Computed values

When Ge is calculated with AM05, the mean density of states in a window of roughly ±0.4 eV centred on E_F is 0.039 states/eV per atom. We ran r2SCAN on majindeite (Mo3Mg2O8) (remark: doubtful: the cell's symmetry or starting geometry may have kept it from a lower structure) and found that its mean density of states in a window of roughly ±0.4 eV centred on E_F is 0.036 states/eV per atom. When a neutral vanadium vacancy in C15 Laves phase V2Ta (simulation box of 24 atoms) is calculated with r2SCAN+SOC, the mean density of states in a window of roughly ±0.4 eV centred on E_F is 1.095 states/eV per atom. We ran PBEsol on monoclinic TiSi2 (C2/c) and found that its mean density of states in a window of roughly ±0.4 eV centred on E_F is 0.283 states/eV per atom. When Ge at the As position in a sheet of TaAsBr (with 14.3% germanium) is calculated with PBEsol, the mean density of states in a window of roughly ±0.4 eV centred on E_F is 0.526 states/eV per atom. When As at the Ge position (next to 2 Ge and 2 Sn) in orthorhombic Sn3SiGe2 (Imm2) (with 25% arsenic) is calculated with PBEsol, the mean density of states in a window of roughly ±0.4 eV centred on E_F is 0.220 states/eV per atom. We ran r2SCAN on Cl at the Se position in trigonal VSe2 (P-3m1) (doped at 1 in 16, biaxially strained by +1.5% in the (0001) plane) and found that its mean density of states in a window of roughly ±0.4 eV centred on E_F is 0.444 states/eV per atom, its spin polarisation of the electronic states near the Fermi level is -11.31 % and its maximum local spin moment is 1.422 Bohr magnetons. When hexagonal Rh2Ni3Y (P6/mmm) is calculated with PBEsol, the mean density of states in a window of roughly ±0.4 eV centred on E_F is 1.375 states/eV per atom, the spin polarisation of the electronic states near the Fermi level is -8.37 % and the maximum local spin moment is 0.174 Bohr magnetons. We ran optB88-vdW on monoclinic Sn4S5TeSe2 (Cm) and found that its mean density of states in a window of roughly ±0.4 eV centred on E_F is 0.163 states/eV per atom. We ran r2SCAN on tetragonal AgCsF3 (I4/mcm) and found that its mean density of states in a window of roughly ±0.4 eV centred on E_F is 0.251 states/eV per atom. We ran WC on a neutral Ca vacancy in hexagonal CuCaP (P63/mmc) (simulation box of 24 atoms) and found that its mean density of states in a window of roughly ±0.4 eV centred on E_F is 0.224 states/eV per atom. When Al substituting for Si (next to 1 Pd, 5 Pt and 2 Si) in Pt3PdGeSi3 (Pm) (1 in 12) is calculated with PBE, the mean density of states in a window of roughly ±0.4 eV centred on E_F is 0.245 states/eV per atom. When a neutral S vacancy (next to 3 W) in NbWS4 (P-6m2) (24-atom cell) is calculated with GFN1-xTB (tight binding), the mean density of states in a window of roughly ±0.4 eV centred on E_F is 0.541 states/eV per atom. When Fe at the Ni position in trigonal Ni2CoSi6 (P-3m1) (with 25% iron) is calculated with MS2, the mean density of states in a window of roughly ±0.4 eV centred on E_F is 0.256 states/eV per atom. We ran r2SCAN on Se substituting for N (site 1 of 3) in Ti6CN5 (P-1) (1 in 10) and found that its mean density of states in a window of roughly ±0.4 eV centred on E_F is 0.402 states/eV per atom. When Fe at the Co position in orthorhombic CoB (Pnma) (with 25% iron) is calculated with r2SCAN+rVV10, the mean density of states in a window of roughly ±0.4 eV centred on E_F is 0.402 states/eV per atom, the spin polarisation of the electronic states near the Fermi level is -26.01 %, the net spin magnetisation per cell is 1.026 Bohr magnetons and the maximum local spin moment is 1.704 Bohr magnetons.